First-principles data

Within DFT (PBEsol), Co1 Cu2 In2 Pt1 Zr2 (space group P-4m2) is found to have a net magnetization of 0.03 μB per atom.
Within HSE06 hybrid DFT, Na2MnSiSe4 (space group P-4) (-0.5% biaxial strain in the (100) plane) is found to have a net magnetization of 0.00 μB per atom.
Within MS1, Ba2MnB2O6 (space group C2/m) (spins ferromagnetic) is found to have a net magnetization of 0.45 μB per atom.
the Fe-Co-Pt compound FeCo₄Pt (space group P6/mmm) (applied [0001]–[11-20] shear of +3%) was studied in DFT (PBEsol), where its net magnetization equals 1.62 μB per atom.
Within DFT (PBEsol), Co4P6N12O (space group I-43m) (remark: not the ground state) is found to have a net magnetization of 0.52 μB per atom.
the Mo-Pt compound MoPt₃ (space group Pm-3m) (biaxially strained by +0.75% in the (001) plane) was studied in DFT-LDA, where its net magnetization equals 0.01 μB per atom.
the Nb-Ir-Co compound NbIrCo₆ (space group P4/mmm) was studied in DFT (PBEsol), where its net magnetization equals 0.56 μB per atom.
Within WC, the Co-Pt-Cu compound CoPt₂Cu₃ (space group Pmmm) is found to have a net magnetization of 0.40 μB per atom.
Within PBEsol+SOC, Fe5Si (space group P-3m1) (-1% biaxial strain in the (0001) plane) is found to have a net magnetization of 1.55 μB per atom.
Within TM, the Mn-Ir compound MnIr₈ (space group I4/mmm) is found to have a net magnetization of 0.15 μB per atom.
Within r2SCAN+rVV10, the Hf-Fe-Ir compound Hf₃FeIr₂ (space group P4/mmm) (biaxially strained by +2.4% in the (001) plane) (remark: doubtful) is found to have a net magnetization of 0.16 μB per atom.
Within mBEEF, the Ti-Mo-Co compound TiMoCo (space group P3m1) (at the lattice parameters of WMoCo) is found to have a net magnetization of 0.74 μB per atom.